First-principles data

O_i near SiO2/4H-SiC on the polar (0001) and (0001̄) faces (model 3), 0.7 Å into the amorphous SiO2 from interface 1, the Si face, (0001), of 4H-SiC against SiO2, bonded to 1 C + 1 Si at charge +2, bonded to 2 Si at charge -2; TASK (remark: one site in one model; one charge is only metastable; a charge may be bound only by the small cell; the same calculation in HSE06 missed its lab check); transition level above valence band of 4H-SiC (0/-1) 3.34 eV; transition level above valence band of 4H-SiC (-1/-2) 3.21 eV
carbon dangling bond (three silicon neighbors) with added chlorine near the interface between Al2O3 and the (0001) face of 4H-SiC, 4H-SiC(000-1) C-face/Al2O3, interface no. 2, 1.0 Å on the semiconductor side; HSE06 (remark: one site in one model; a metastable level; a lower structure may be missing; includes a wider rearrangement of the stack; involves a charge that breaks a bond of the interface's own; the carrier is trapped on other atoms nearby; this method missed its lab check); transition level above valence band of 4H-SiC (0/-2) 1.00 eV; transition level above valence band of 4H-SiC (-1/-2) 0.42 eV